First-principles data

Q: What does r²SCAN give for SrLaPt2P2 (space group P-3m1)?
A: The average volume per atom is 21.6 Å3/atom.

Q: What does PBEsol give for Mg4SSe3 (space group Amm2)?
A: The electron band mass is 0.20 mₑ.

Task: estimate the rSCAN result for CsNbO3 (space group P4mm) (remark: doubtful).
Answer: electron band mass 0.53 mₑ

Task: estimate the PBEsol result for SrTiF$_{6}$ (space group R-3m) (constrained to the SrCrF$_{6}$ lattice).
Answer: elastic modulus C$_{33}$ 165.9 GPa, elastic modulus C$_{44}$ 23.43 GPa, Poisson's ratio (Hill) 0.356, isotropic aggregate V$_{P}$ 5.122 km s⁻¹, isotropic aggregate V$_{S}$ 2.420 km s⁻¹ and Debye temperature from elastic constants 350.2 K